Simulation summary

| crystal | symmetry | system | functional | result |
|---|---|---|---|---|
| TiPbS2Se2 | P3m1 | on the lattice of SnTiS2Se2 | r2SCAN+rVV10 | nearest-neighbor distance averaged over all atoms 2.585 Å; average distance from the Pb site to its 6 nearest neighbors 2.695 Å |
| NH4At | Imm2 | +2% biaxial strain in the (001) plane, other dimensions held | r²SCAN | nearest-neighbor distance averaged over all atoms 1.300 Å; minimum first-shell distance around At 2.661 Å; longest At bond length in the first coordination shell 2.978 Å |